With PBEsol, we obtain for Mn solute at the Σ9 (111)/(-1-15)[1-10] asymmetric tilt GB in fcc Cu (one solute per 1.00 nm² of boundary area) (remark: the same calculation in r2SCAN missed its lab check) a segregation energy at the most stable site, relative to a substitutional site in bulk Cu (negative = favorable segregation) of -0.17 eV.
Calculations on Al at the coincidence interface of Cu(001) with TiN(001) (substituting on the most open Cu site, one solute atom per 0.83 nm², matched at 13:9 surface cells, rotated by 33.7°, TiN strained by 1.5% and 1.5%) with r2SCAN (remark: not checked against measurements; an idealized interface, with no sites tried inside the TiN) yield a solute segregation energy, referenced to a substitutional site in bulk Cu (negative values favour segregation) of -0.21 eV.